LAK predicts that tantalum niobium selenide (TaNbSe5) [No. 38] has a density of states within about 0.2 eV of the Fermi level of 0.552 states/eV per atom.

DFT (PBE) gives In3PSb2 [No. 119] ((001) in-plane biaxial strain of +1%) a strain normal to the (001) plane of -1.042 %.

BLYP gives alpha-Mg (remark: doubtful) a density of states within about 0.2 eV of the Fermi level of 0.388 states/eV per atom.

SCAN predicts that LiMnPO4 [No. 62] (remark: not the ground state; doubtful: it includes the strain energy of another functional's geometry) has an energy of formation of -2.5 eV per atom.

DFT-LDA gives In4S5Se [C2] (-0.5% uniaxial strain along [100]) a volume of 22 Å³ per atom.

GFN1-xTB (tight binding) predicts that SnSi5C6 [No. 156] has a transverse speed of sound in a polycrystal of 5.605 km/s and an elastic Debye temperature of 818.1 K.

DFT-LDA gives Li2LuCl5 [I4/m] (remark: doubtful) a mean electron mass of 1.10 electron masses.

DFT (PBEsol) predicts that ordered Sn0.25Si0.75O2 [No. 10] (uniaxially strained by -1.5% along [001]) (remark: without LO-TO splitting) has a top optical phonon of 924 cm⁻¹.

MACE-MPA-0 (machine-learned potential) gives C15 ZrV2 [No. 227] a lowest optical phonon at the zone centre (negative if imaginary) of -26.04 cm⁻¹.

DFT (PBEsol) gives Co6Zn2CSe [No. 123] a density of states within about 0.2 eV of the Fermi level of 1.129 states/eV per atom, a spin polarisation near the Fermi level of -41.22 % and a largest spin moment on one atom of 1.094 μB.

PBE+U gives sodium lithium iron oxide (Na3LiFe4O8) [No. 12] a net moment of 0.0 μB per atom.

r²SCAN+rVV10 predicts that TiFeTe4 [P2/m] has a net moment of 0.0 μB per atom.

DFT (PBE) gives L12 PdFe3 a net moment of 2.1 μB per atom.

PET-OMat-S (machine-learned potential) predicts that SnSi6C7 [No. 160] ((0001) in-plane biaxial strain of +1%) has a volume of 11 Å³ per atom.

DFT (PBEsol) gives hafnium niobium oxide (HfNbO4) [No. 115] (at 10 GPa) a density of states within about 0.2 eV of the Fermi level of 0.650 states/eV per atom.

DFT (PBEsol) gives C15 CaAl2 [No. 227] a lattice constant a of 7.937 Å, a density of 2.499 g/cm³, a mean distance to the nearest neighbour of 2.968 Å, a shortest distance from Ca to its first shell of neighbours of 3.290 Å and a longest distance from Ca to its first shell of neighbours of 3.437 Å. Measurements on it find a = 8.02 Å (C15 Laves) and a density of 2.405 g/cm³ (X-ray density).

r2SCAN meta-GGA gives TaSiC2 [No. 186] an energy of formation of 0.0 eV per atom.

HSE03 gives yttrium indium aluminum nitride (YIn2AlN4) [No. 139] (at 4 GPa) a calculated smallest direct gap of 1.574 eV.

DFT (PBEsol) gives MoSi2-type Cr2Al ([110] axis strained by +2%, remaining dimensions unchanged) a density of states within about 0.2 eV of the Fermi level of 0.852 states/eV per atom, a mean Fermi velocity of 2.700 10⁵ m/s, an energy relative to the unstrained cell of 5.654 meV/atom and a uniaxial stress, positive in tension of 7.267 GPa.

r2SCAN meta-GGA gives Cd4SSeTe2 [No. 156] ((0001) in-plane biaxial strain of -1.5%) a lattice constant a of 4.381 Å, a lattice constant c of 14.70 Å, a density of 5.545 g/cm³, a mean distance to the nearest neighbour of 2.669 Å, a shortest distance from Se to its first shell of neighbours of 2.649 Å and a longest distance from Se to its first shell of neighbours of 2.671 Å.

DFT (PBEsol) predicts that ordered CsI0.5Br0.5 [No. 225] ((001) biaxial strain, ε∥ = +1.6%, ε⊥ = 0) has a lowest optical phonon at the zone centre (negative if imaginary) of 48.26 cm⁻¹ and a mean electronic relative permittivity of 3.245.

DFT-LDA predicts that a 2D sheet of SnPbSSe (in-plane strain: +2.25%, biaxial) has a hole mass (harmonic mean over directions) of 0.198 m_e, an energy relative to the unstrained cell of 10.82 meV/atom and a mean in-plane stress, positive in tension of 1.788 N/m.

DFT (PBE) gives scandium gallium aluminum nitride (ScGaAl2N4) [No. 99] (uniaxially strained by -3% along [100]) (remark: doubtful) a static permittivity of 44.

r²SCAN+rVV10 predicts that PbPt3S4Se4 [No. 10] (remark: doubtful: it includes the strain energy of another functional's geometry) has an energy of formation of -0.3 eV per atom.